First-principles data

When aqueous-phase [Ba(NO₃)(H₂O)₈]+ (bicapped square antiprismatic, singlet, ligand bound by 2 O; ligand, in any protonation state: nitrate) is calculated with B3LYP-D4/C-PCM with 12 explicit outer waters, the Ba–O(ligand) distance (mean) is 2.998 Å, the average Ba–O distance to the coordinated water molecules is 2.899 Å, the number of H-bonds donated to outer-shell waters is 14 and the number of H-bonds accepted from outer-shell waters is 7.